First-principles data

Ga2SeS (R3m) by r²SCAN+D4 → formation energy -0.72 eV per atom
URuIr2 (P4/mmm) by r2SCAN meta-GGA → formation energy -0.63 eV per atom
Ti2NbSi6 (Fddd) by r2SCAN meta-GGA → formation energy -0.53 eV per atom
MnZn7 (Fm-3m) by r2SCAN meta-GGA → formation energy -0.04 eV per atom
Ra4Cu3TeO12 (C2/m) by r2SCAN meta-GGA → formation energy -1.71 eV per atom
EuCoAl3Si (Cmcm) by r2SCAN meta-GGA → formation energy -0.39 eV per atom
MnMoN2 (Pca21) by r2SCAN meta-GGA → formation energy -0.60 eV per atom
YbCuP (P63/mmc) by r2SCAN meta-GGA → formation energy -1.05 eV per atom